* orthorhombic Sr2TaN3 (Cmcm): r2SCAN shifted to the HSE06 gap refractive index at long wavelengths 2.46, electronic permittivity 6.05, refractive index at 589 nm 2.66, birefringence at long wavelengths 0.130, birefringence at 589 nm 0.295, onset of direct absorption at 1 per μm 1.98 eV
* rhombohedral Rb2BaCr3F12 (R-3m): DFT (r2SCAN) mean spins with what they induce (Cr) 3.32 μB
* Hf4Zn2Al5 (P2/m): DFT (r2SCAN) absorption of a small sphere in water (400 to 700 nm) 13 μm²/μm³, absorption of a small sphere in water (700 to 1350 nm) 4.7 μm²/μm³
* AgCdAsO4 (Fdd2): DFT (r2SCAN) electrons per atom (filled shells, As 4p) 1.2, band centre from the valence band top (filled shells, As 4p) -5.57 eV, electrons per atom (filled shells, O 2p) 5.1, band centre from the valence band top (filled shells, O 2p) -3.54 eV